DFT results

elementary step RuOF<sub>4</sub>* → RuOF<sub>3</sub>* + F* on H-covered Ru(0001) with 11.8 preadsorbed H atoms per nm², slab area 1.02 × 10⁻¹⁴ cm² per cell / rev-vdW-DF2 / r(Ru···F) of the scissile bond in the transition structure 2.60 Å / magnitude of the imaginary vibrational wavenumber at the saddle point, slab kept rigid 45 cm⁻¹ / q<sub>Bader</sub>(ads) at the TS -1.55 e / change in forward activation energy on including zero-point energy -0.02 eV